Calculated properties

Formula & Symmetry & Theory & Mean Bader basin volume (Ra) [Å³] & Mean Bader basin volume (Y) [Å³] & Mean Bader basin volume (Os) [Å³] & Mean Bader basin volume (O) [Å³] \\
\hline
Ra$_2$YOsO$_6$ & Fm$\bar{3}$m & r2SCAN & 24.9 & 12.0 & 10.6 & 13.1 \\